We ran PET-OMAD-S (machine-learned potential) on KNaCu2TeSe (space group P-3m1) (2 + 2 superlattice) and found that its Hill-averaged shear modulus GH is 21.36 GPa, its Hill Young's modulus EH is 53.52 GPa, its second-order elastic constant C11 is 107.6 GPa, its second-order elastic constant C12 is 45.88 GPa, its second-order elastic constant C13 is 12.22 GPa and its second-order elastic constant C33 is 34.54 GPa.